{"formula": "Mg2CuInS4", "sg": "I-42m", "xc": "r2SCAN-L", "remark": "doubtful", "hole mass (harmonic mean over directions) [m_e]": 0.871}
{"formula": "Sc2BaSnO6", "sg": "R3", "xc": "r²SCAN", "remark": "doubtful", "hole mass (harmonic mean over directions) [m_e]": 2.870}
{"formula": "ordered ZnS0.8Te0.2", "sg": "I-4m2", "xc": "rev-vdW-DF2", "hole mass (harmonic mean over directions) [m_e]": 0.470, "shear modulus (Hill average) [GPa]": 28.37, "Young's modulus (Hill average) [GPa]": 74.40, "elastic constant C11 [GPa]": 113.8, "elastic constant C12 [GPa]": 32.05}
{"formula": "TlK2InCl4", "sg": "P2/m", "xc": "r2SCAN+rVV10", "remark": "doubtful", "hole mass (harmonic mean over directions) [m_e]": 2.759}